Simulation summary

With RPBE, we obtain for O on an interstitial site of the asymmetric 53° grain boundary (12,-10,-2,3)/(-4,-6,10,13) of hcp Ru (MLFF-screened site, rank 65 out of 161 counting from the most stable, areal solute concentration 0.77 atoms/nm²) (remark: not checked against measurements) an E_seg relative to the most stable site in bulk Ru (negative if bound) of -1.07 eV.